Simulation summary

Crystal & Symmetry & Case & Method & Remark & CBM depth below vacuum [eV] \\
\hline
BiSbSeTe2 & R3m & sheet, 2 layers & DFT-HSE06 & doubtful & 4.36 \\